At the BLYP level, N substituting for C in Sc₄C₂SSe (space group No. 187) (sublattice concentration 1/8) (remark: doubtful: it includes the strain energy of another functional's geometry) shows an energy of substitution of -2.5 eV.